Simulation summary

Within harmonic transition-state theory on RPBE//rev-vdW-DF2, the reaction Ru(PhEt)(chd)* → Ru(PhEt)* + chd* on Ru(0001) precovered with 7.5 O per nm² (1.59 nm² cell, PhEt: ethylbenzene, chd: 1,3-cyclohexadiene) (remark: the path may rise further; only an estimate, as no saddle converged; may be too fast, as any rise to the separated fragments isn't counted; the reactant is unbound in this method, so this means little) is found to have a log10(k_f/s⁻¹) at 200 °C of 0.0, a log10(k_f/s⁻¹) at 300 °C of 2.2 and a log10(k_f/s⁻¹) at 400 °C of 3.7.
Within harmonic transition-state theory on optB88-vdW//rev-vdW-DF2, SiHI₂* dissociation into SiI₂* + H* on ScSi(010) (Sc/Si termination, c < a < b setting) (remark: the same calculation in rev-vdW-DF2 missed its lab check on barriers; only an estimate, as no saddle converged; a reactant or product has no intact minimum; further bonds break past the saddle) is found to have a log10(k_f/s⁻¹) at 200 °C of 10.6, a log10(k_f/s⁻¹) at 300 °C of 11.1 and a log10(k_f/s⁻¹) at 400 °C of 11.5.
O₂* dissociation to 2 O* on CO/Ir(111) at a coverage of 7.8 CO/nm² (cell cross-section 1.03 nm^2) was studied in harmonic transition-state theory on RPBE//rev-vdW-DF2, where its log10(k_f/s⁻¹) at 200 °C equals 10.9, its log10(k_f/s⁻¹) at 300 °C equals 11.3, its log10(k_f/s⁻¹) at 400 °C equals 11.6 and its log10 k_b (s⁻¹ per site, unit coverages) at 300 °C equals -5.7.
Within harmonic transition-state theory on optB88-vdW//rev-vdW-DF2, the reaction Ru(acac)2(CO)2* → Ru(CH3C(O)CC(CH3)O)(acac)(CO)2* + H* on Al-terminated RuAl(100) precovered with 1.9 CH3CH(CH2)CH3 per nm² (1.61 nm² cell, acac: acetylacetonate) (remark: the same calculation in rev-vdW-DF2 missed its lab check on clean surfaces' barriers; may be too fast, as any rise to the separated fragments isn't counted) is found to have a log10(k_f/s⁻¹) at 200 °C of 0.6, a log10(k_f/s⁻¹) at 300 °C of 2.7 and a log10(k_f/s⁻¹) at 400 °C of 4.2.
the reaction CH₃CH₂OH* → CH₃CH₂O* + H* on Rh(111) precovered with 1.3 hfac per nm² (1.57 nm² cell, hfac: hexafluoroacetylacetonate) was studied in harmonic transition-state theory on optB88-vdW//rev-vdW-DF2 (remark: the same calculation in rev-vdW-DF2 missed its lab check on clean surfaces' barriers), where its log10(k_f/s⁻¹) at 200 °C equals 2.8, its log10(k_f/s⁻¹) at 300 °C equals 4.6, its log10(k_f/s⁻¹) at 400 °C equals 5.9 and its log10 k_b (s⁻¹ per site, unit coverages) at 300 °C equals 4.0.
Within harmonic transition-state theory on optB88-vdW//rev-vdW-DF2, the reaction Al(dmap)Cl* → AlCl* + dmap* on Al/Cu-terminated θ-CuAl2(101) (dmap: 1-dimethylamino-2-propoxide) (remark: the same calculation in rev-vdW-DF2 missed its lab check on barriers) is found to have a log10(k_f/s⁻¹) at 200 °C of -0.8, a log10(k_f/s⁻¹) at 300 °C of 1.7, a log10(k_f/s⁻¹) at 400 °C of 3.5 and a log10 k_b (s⁻¹ per site, unit coverages) at 300 °C of 6.7.
Within harmonic transition-state theory on optB88-vdW//rev-vdW-DF2, the reaction CH3NC(CH3)NCH2* → CH3NC(CH3)NCH* + H* on Al-terminated NiAl(100) (remark: the same calculation in rev-vdW-DF2 missed its lab check on barriers) is found to have a log10(k_f/s⁻¹) at 200 °C of 3.4, a log10(k_f/s⁻¹) at 300 °C of 5.0, a log10(k_f/s⁻¹) at 400 °C of 6.1, a log10 k_b (s⁻¹ per site, unit coverages) at 300 °C of 6.3 and a log10 of the reactive uptake coefficient per gas-surface collision at T = 300 °C of 0.0.
the reaction PH2* → PH* + H* on Mo/Si-terminated tetragonal MoSi2(110) was studied in harmonic transition-state theory on RPBE//rev-vdW-DF2 (remark: the saddle is mainly another motion than the bond's breaking), where its log10(k_f/s⁻¹) at 200 °C equals 7.8, its log10(k_f/s⁻¹) at 300 °C equals 8.8, its log10(k_f/s⁻¹) at 400 °C equals 9.6 and its log10 k_b (s⁻¹ per site, unit coverages) at 300 °C equals 5.6.
Within harmonic transition-state theory on rev-vdW-DF2, the reaction SiHCl3* → SiCl3* + H* on Ru/Si-terminated CsCl-type RuSi(110) precovered with 16.5 Ru per nm² (0.97 nm² cell) (remark: this method missed its lab check on clean surfaces' barriers; the program warned about an electronic state; an adsorbed state may be short-lived; it may split as it lands; the saddle is mainly another motion than the bond's breaking; may be too fast, as any rise to the separated fragments isn't counted) is found to have a log10(k_f/s⁻¹) at 200 °C of 11.1, a log10(k_f/s⁻¹) at 300 °C of 11.3 and a log10(k_f/s⁻¹) at 400 °C of 11.5.
the reaction Ti(N(CH3)2)2Cl2* → Ti(CH3NCH2)(N(CH3)2)Cl2* + H* on Al-terminated Al3Ti(110) precovered with 7.1 CH3 per nm² (cell cross-section 1.4 nm^2) was studied in harmonic transition-state theory on RPBE//rev-vdW-DF2 (remark: an adsorbed state may be short-lived; the layer has a lower arrangement that the search missed; the program warned about an electronic state; the search may have missed a lower arrangement of the layer; the layer is metastable; may be too fast, as any rise to the separated fragments isn't counted; the reactant is unbound in this method, so this means little), where its log10(k_f/s⁻¹) at 200 °C equals -19.3, its log10(k_f/s⁻¹) at 300 °C equals -13.9 and its log10(k_f/s⁻¹) at 400 °C equals -10.0.
Within harmonic transition-state theory on optB88-vdW//rev-vdW-DF2, the reaction Ni(CH2CHCH2)(Cp)* → Ni(cyclo[CCHCHCHCH])(CH2CHCH2)* + H* on Ni/Si-terminated NiSi(111) precovered with 1.7 CH2CHCH2 per nm² (cell cross-section 1.16 nm^2) (remark: the same calculation in rev-vdW-DF2 missed its lab check on clean surfaces' barriers; the barrier may be far too high, as the path may not begin at the reactant's lowest pose; may be too fast, as any rise to the separated fragments isn't counted) is found to have a log10(k_f/s⁻¹) at 200 °C of 3.3, a log10(k_f/s⁻¹) at 300 °C of 4.9, a log10(k_f/s⁻¹) at 400 °C of 6.1 and a log₁₀ of the reaction probability per gas-surface collision at 300 °C, without blocking by the layer of 0.0.
dissociation of adsorbed SiH₃N(CH₃)₂ into SiH₂N(CH₃)₂* and H* on Si-terminated TaSi₂(101̄2) bearing 7.9 CH₃ per nm² (cell cross-section 1.53 nm^2) was studied in harmonic transition-state theory on optB88-vdW//rev-vdW-DF2 (remark: the same calculation in rev-vdW-DF2 missed its lab check on clean surfaces' barriers; the surface itself rearranges; an adsorbed state may be short-lived; it may split as it lands; the layer has a lower arrangement that the search missed; may be too fast, as any rise to the separated fragments isn't counted), where its log10(k_f/s⁻¹) at 200 °C equals -1.7, its log10(k_f/s⁻¹) at 300 °C equals 0.3 and its log10(k_f/s⁻¹) at 400 °C equals 1.6.
Within harmonic transition-state theory on rev-vdW-DF2, the reaction Ta(NH2)(Cp)* → Ta(NH2)* + (Cp)* on N-terminated ε-TaN(10-11) (remark: this method missed its lab check on barriers; the saddle has no imaginary mode on a rigid slab; the surface itself rearranges) is found to have a log10(k_f/s⁻¹) at 200 °C of -12.4, a log10(k_f/s⁻¹) at 300 °C of -7.9, a log10(k_f/s⁻¹) at 400 °C of -4.8 and a log10 k_b (s⁻¹ per site, unit coverages) at 300 °C of -1.2.
Within harmonic transition-state theory on RPBE//rev-vdW-DF2, the bond-breaking step that turns adsorbed H₂O into adsorbed OH plus hydrogen adatom on Si/Ti-terminated Ti₅Si₃(0001) (remark: the program warned about an electronic state) is found to have a log10(k_f/s⁻¹) at 200 °C of 8.8, a log10(k_f/s⁻¹) at 300 °C of 9.4, a log10(k_f/s⁻¹) at 400 °C of 9.8, a log10 k_b (s⁻¹ per site, unit coverages) at 300 °C of -11.4 and a log10 of the reactive uptake coefficient per gas-surface collision at T = 300 °C of -1.8.
Within harmonic transition-state theory on RPBE//rev-vdW-DF2, the reaction HI* → H* + I* on Al/Cu-terminated η2-CuAl(001) (axes b < c < a) (remark: the saddle is mainly another motion than the bond's breaking) is found to have a log10(k_f/s⁻¹) at 200 °C of 12.1, a log10(k_f/s⁻¹) at 300 °C of 12.2, a log10(k_f/s⁻¹) at 400 °C of 12.2, a log10 k_b (s⁻¹ per site, unit coverages) at 300 °C of -1.9 and a log10 of the reactive uptake coefficient per gas-surface collision at T = 300 °C of -2.8.
bond scission in (CH₃)₂NNH₂* to give N(CH₃)₂* and NH₂* on Mo(110) with a pre-existing NH adlayer of density 10.7 nm⁻² (cell cross-section 1.12 nm^2) was studied in harmonic transition-state theory on optB88-vdW//rev-vdW-DF2 (remark: the same calculation in rev-vdW-DF2 missed its lab check on clean surfaces' barriers; may be too fast, as any rise to the separated fragments isn't counted; further bonds break past the saddle), where its log10(k_f/s⁻¹) at 200 °C equals 5.5, its log10(k_f/s⁻¹) at 300 °C equals 6.7 and its log10(k_f/s⁻¹) at 400 °C equals 7.5.
Within harmonic transition-state theory on r2SCAN+rVV10//rev-vdW-DF2, the reaction SiH3CH3* → CH3* + SiH3* on Si-terminated CoSi2(111) precovered with 4.0 (Cp) per nm² (cell cross-section 1.49 nm^2) (remark: the same calculation in rev-vdW-DF2 missed its lab check on clean surfaces' barriers; the layer has a lower arrangement that the search missed; the barrier may be too high, as the path starts above the reactants' lowest state; a structure isn't fully relaxed; the barrier may be too low, as DFT didn't follow the whole path) is found to have a log10(k_f/s⁻¹) at 200 °C of -14.4, a log10(k_f/s⁻¹) at 300 °C of -9.5, a log10(k_f/s⁻¹) at 400 °C of -6.1 and a log₁₀ of the reaction probability per gas-surface collision at 300 °C, without blocking by the layer of -21.9.
Al(CH₃)BrCl* → Al(CH₃)Br* + Cl* on D0₂₃-ZrAl₃(110), Al-terminated was studied in harmonic transition-state theory on optB88-vdW//rev-vdW-DF2 (remark: the same calculation in rev-vdW-DF2 missed its lab check on barriers), where its log10(k_f/s⁻¹) at 200 °C equals 10.9, its log10(k_f/s⁻¹) at 300 °C equals 11.2, its log10(k_f/s⁻¹) at 400 °C equals 11.4, its log10 k_b (s⁻¹ per site, unit coverages) at 300 °C equals 11.2 and its log10 of the reactive uptake coefficient per gas-surface collision at T = 300 °C equals 0.0.
Within harmonic transition-state theory on optB88-vdW//rev-vdW-DF2, the reaction HfH(cyclo[CCHCHCHCH])Cl* → Hf(cyclo[CCHCHCHCH])Cl* + H* on Hf/N-terminated HfN(100) (remark: the same calculation in rev-vdW-DF2 missed its lab check on barriers) is found to have a log10(k_f/s⁻¹) at 200 °C of 2.3, a log10(k_f/s⁻¹) at 300 °C of 4.2, a log10(k_f/s⁻¹) at 400 °C of 5.6 and a log10 k_b (s⁻¹ per site, unit coverages) at 300 °C of 9.3.
NH₂* → NH* + H* on the Al-terminated Ni₂Al₃(101̄1) surface was studied in harmonic transition-state theory on rev-vdW-DF2 (remark: this method missed its lab check on barriers), where its log10(k_f/s⁻¹) at 200 °C equals -1.4, its log10(k_f/s⁻¹) at 300 °C equals 1.2, its log10(k_f/s⁻¹) at 400 °C equals 3.0 and its log10 k_b (s⁻¹ per site, unit coverages) at 300 °C equals -0.7.
Within harmonic transition-state theory on RPBE//rev-vdW-DF2, the reaction CH₃OH* → CH₂OH* + H* on Si-terminated ZrSi₂(021) (axes c < a < b) is found to have a log10(k_f/s⁻¹) at 200 °C of -4.2, a log10(k_f/s⁻¹) at 300 °C of -1.4, a log10(k_f/s⁻¹) at 400 °C of 0.6, a log10 k_b (s⁻¹ per site, unit coverages) at 300 °C of -5.4 and a log10 of the reactive uptake coefficient per gas-surface collision at T = 300 °C of -16.4.